Calculated properties

| Compound | Symmetry | Case | Theory | avg. screening shift (B 1s) [eV] |
|---|---|---|---|---|
| B₄WY | Pbam | element: B | r2SCAN meta-GGA | 0.03 |